Task: estimate the PBE result for ScCd3Ag4 (space group Im-3m).
Answer: Fermi-level density of states 0.508 states/eV per atom

Q: What does PBEsol give for AlGa3N2P2 (space group P3m1) (+2.4% biaxial strain parallel to (0001))?
A: The Fermi-level density of states is 0.092 states/eV per atom, the energy relative to the unstrained structure is 11.61 meV atom⁻¹ and the mean in-plane stress (negative in compression) is 4.829 GPa.

Task: estimate the LDA result for Rh (space group Fm-3m).
Answer: Fermi-level density of states 1.192 states/eV per atom and mean Fermi speed 6.508 10⁵ m/s

Task: estimate the LDA result for Bi2SbSe3 (space group P-3m1) (remark: doubtful).
Answer: Fermi-level density of states 0.480 states/eV per atom

Q: What does RPBE give for Si2TiV (space group Cmmm) (under an applied pressure of 4 GPa)?
A: The Fermi-level density of states is 0.654 states/eV per atom.

Q: What does r2SCAN give for CoIr3Sn4 (space group R3)?
A: The Fermi-level density of states is 0.184 states/eV per atom.

Task: estimate the r2SCAN result for Ge2InGaTe5 (space group P3m1).
Answer: Fermi-level density of states 0.354 states/eV per atom

Q: What does PBE give for BiPSiZn (space group R3m)?
A: The Fermi-level density of states is 0.660 states/eV per atom and the mean Fermi speed is 5.043 10⁵ m/s.

Q: What does PBE give for δ-TaN (space group Fm-3m)?
A: The Fermi-level density of states is 0.428 states/eV per atom and the mean Fermi speed is 9.284 10⁵ m/s.

Task: estimate the PBEsol result for Co2PdPtSi4 (space group Pm) (ε_[010] = -2%, uniaxial).
Answer: Fermi-level density of states 0.296 states/eV per atom

Task: estimate the rev-vdW-DF2 result for ISbW (space group P-6m2).
Answer: Fermi-level density of states 0.899 states/eV per atom

Task: estimate the PBEsol result for GaAs (gallium monoarsenide) (space group P63/mmc).
Answer: Fermi-level density of states 0.404 states/eV per atom, mean Fermi speed 8.676 10⁵ m/s and energy difference ΔE with respect to the zincblende phase 286.5 meV atom⁻¹